Calculated properties

compound; space group; system; method; work function [eV]
MgTi; P4/nmm; (101) surface, 16.4 Å film; LDA; 3.67